Simulation summary

[transition-state theory on HSE06-D3(BJ)//r2SCAN+rVV10] H-covered Si(110) surface, apart from the reacting sites, reaction SiH2Cl2(g) → SiHCl2* + H* (dissociative adsorption) at two top atoms that face each other across a trough (bare Si and bare Si), 1.25 nm² simulation cell (remark: r2SCAN+rVV10 missed its lab check on barriers; a barrierless path may exist): log10 of the gas-surface reaction rate in s⁻¹ per free site at a reactant gas pressure of 1 Torr and 400 °C = 4.5, log10 of the gas-surface reaction rate in s⁻¹ per free site at a reactant gas pressure of 1 Torr and 600 °C = 4.0, log10 of the gas-surface reaction rate in s⁻¹ per free site at a reactant gas pressure of 1 Torr and 800 °C = 3.7, log10 of the gas-surface reaction rate in s⁻¹ per free site at a reactant gas pressure of 1 Torr and 1000 °C = 3.5
[transition-state theory on r2SCAN+rVV10] Ge(100)-(2×1) surface with one OH and one H per dimer (all OH on the same side of the dimer row), etch step (*Ge)2(*GeH)Ge(OH) + HCl(g) → (*Ge)(*GeH)GeCl(OH) + *GeH (HCl breaking the Ge-Ge back bond), the Ge whose 2.45 Å bond is severed, initially bonded to O (1.80 Å) and Ge (2.44, 2.45, 2.52 Å), simulation cell of 1.28 nm² (remark: this method missed its lab check on barriers; a higher saddle may lie on the way; a lower path may exist; the saddle covers only a later part of the step): log₁₀[r(1 Torr, 250 °C)/s⁻¹] for reaction from the gas phase (r per free site) = -10.2, log₁₀[r(1 Torr, 600 °C)/s⁻¹] for reaction from the gas phase (r per free site) = -4.8
[transition-state theory on HSE06-D3(BJ)//r2SCAN+rVV10] a-SiO2 surface at a coverage of 4.1 F nm⁻², etch step (*O)2SiF2 + CH3F(g) → (*O)SiF3 + *OCH3 (CH3F breaking the Si-O back bond; once the site has reacted with 1 HF), site: Si, initial bonds: F 1.56 Å, F 1.57 Å, O 1.60 Å, O 1.60 Å, bond broken: 1.60 Å, cell area: 1.45 nm² (remark: r2SCAN+rVV10 missed its lab check on barriers; one patch of a glass that a learned potential made; one site of one small amorphous model; the surface is metastable, as it has a lower form): log₁₀[r(1 Torr, 25 °C)/s⁻¹] for reaction from the gas phase (r per free site) = -38.4, log₁₀[r(1 Torr, 250 °C)/s⁻¹] for reaction from the gas phase (r per free site) = -21.2, log₁₀[r(1 Torr, 600 °C)/s⁻¹] for reaction from the gas phase (r per free site) = -11.8, log₁₀ of the surface reaction rate constant k (s⁻¹) from the adsorbed state at 25 °C = -31.7, log₁₀ of the surface reaction rate constant k (s⁻¹) from the adsorbed state at 250 °C = -13.1
[transition-state theory on r2SCAN+rVV10] Si0.5Ge0.5(100)-(2×1):H (one H per dimer atom), etch step (*Ge)(*Si)(*SiH)GeH + HCl(g) → (*Ge)(*Si)GeHCl + *SiH2 (HCl breaking the Ge-Si dimer bond), Ge site, starting neighbours H 1.54 Å, Si 2.40 Å, Si 2.46 Å, Ge 2.44 Å, the 2.46 Å bond breaks, 1.22 nm² surface cell (remark: this method missed its lab check on barriers; a lower path may exist; one random arrangement of the alloy): log₁₀[r(1 Torr, 25 °C)/s⁻¹] for reaction from the gas phase (r per free site) = -17.5, log₁₀[r(1 Torr, 250 °C)/s⁻¹] for reaction from the gas phase (r per free site) = -8.6, log₁₀[r(1 Torr, 600 °C)/s⁻¹] for reaction from the gas phase (r per free site) = -3.7, log₁₀ of the surface reaction rate constant k (s⁻¹) from the adsorbed state at 25 °C = -11.6, log₁₀ of the surface reaction rate constant k (s⁻¹) from the adsorbed state at 250 °C = -1.5
[transition-state theory on RPBE//r2SCAN+rVV10] β-Si3N4(0001) (NH2: 6.0/nm², NH: 6.0/nm²), reaction Al-N-H* + AlMe3 → Al-N-AlMe2* + CH4 (next cycle's ligand exchange; following N-H* + AlMe3 → N-AlMe2* + CH4 and then N-AlMe2* + NH3 → N-AlMe(NH2)* + CH4 and then N-AlMe(NH2)* + NH3 → N-Al(NH2)2* + CH4; the grafted Al is bonded to one N and two NH2 of the surface), computational cell spanning 1.50 nm^2 (remark: r2SCAN+rVV10 missed its lab check on barriers; other bonds change too): log10 of the pseudo-first-order rate constant (s⁻¹) for reaction of a free site with the gas at 1 Torr and 400 °C = -4.6, log10 k for the surface reaction of the adsorbed reactant (k in s⁻¹, 100 °C) = -4.9, log10 k for the surface reaction of the adsorbed reactant (k in s⁻¹, 200 °C) = -1.2, log10 k for the surface reaction of the adsorbed reactant (k in s⁻¹, 300 °C) = 1.2, log10 k for the surface reaction of the adsorbed reactant (k in s⁻¹, 400 °C) = 2.9
[transition-state theory on ωB97M-V//r2SCAN+rVV10] clean GaSb (110), reaction Si2H6(g) → SiH3* + SiH3* (dissociative adsorption; SiH3 goes to the Sb atom and SiH3 to the Ga atom) at two bonded surface atoms (bare Ga and bare Sb), 1.58 nm² simulation cell (remark: r2SCAN+rVV10 missed its lab check on barriers): log10 of the gas-surface reaction rate in s⁻¹ per free site at a reactant gas pressure of 1 Torr and 400 °C = -6.8, log10 of the gas-surface reaction rate in s⁻¹ per free site at a reactant gas pressure of 1 Torr and 550 °C = -5.1, log10 of the gas-surface reaction rate in s⁻¹ per free site at a reactant gas pressure of 1 Torr and 700 °C = -4.0, log10 k (s⁻¹) for barrier crossing from the adsorbed state, 400 °C = -0.7, log10 k (s⁻¹) for barrier crossing from the adsorbed state, 550 °C = 1.7, log10 k (s⁻¹) for barrier crossing from the adsorbed state, 700 °C = 3.4
[transition-state theory on HSE06-D3(BJ)//r2SCAN+rVV10 with a ωB97M-V cluster correction] 4H-SiC(000-1) with a single hydrogen atom chemisorbed on each first-layer C atom, etch step (*Si)3CH + CH3(g) → (*Si)3C• + CH4(g) (CH3• taking H), lateral cell size: 0.98 nm² (remark: r2SCAN+rVV10 missed its lab check on barriers; on the hexagonally stacked one of this polytype's two terraces; semilocal DFT tends to lower or remove radicals' barriers): log₁₀[r(1 Torr, 25 °C)/s⁻¹] for reaction from the gas phase (r per free site) = -1.5, log₁₀[r(1 Torr, 250 °C)/s⁻¹] for reaction from the gas phase (r per free site) = 0.8, log₁₀[r(1 Torr, 600 °C)/s⁻¹] for reaction from the gas phase (r per free site) = 2.2, log₁₀ of the surface reaction rate constant k (s⁻¹) from the adsorbed state at 25 °C = 3.9
[transition-state theory on rev-vdW-DF2//r2SCAN+rVV10] clean AlN(000-1) 2x2, Al adatom model, reaction C3H8(g) → CH(CH3)2* + H* (dissociative adsorption; CH(CH3)2 goes to the Al adatom and H to the N rest atom) at an adatom and the nearest rest atom (bare Al and bare N), 1.00 nm² simulation cell (remark: r2SCAN+rVV10 missed its lab check on barriers): log10 of the gas-surface reaction rate in s⁻¹ per free site at a reactant gas pressure of 1 Torr and 1100 °C = 0.1, log10 of the gas-surface reaction rate in s⁻¹ per free site at a reactant gas pressure of 1 Torr and 1350 °C = 0.5, log10 of the gas-surface reaction rate in s⁻¹ per free site at a reactant gas pressure of 1 Torr and 1600 °C = 0.8, log10 k (s⁻¹) for barrier crossing from the adsorbed state, 1100 °C = 9.4, log10 k (s⁻¹) for barrier crossing from the adsorbed state, 1350 °C = 9.9, log10 k (s⁻¹) for barrier crossing from the adsorbed state, 1600 °C = 10.3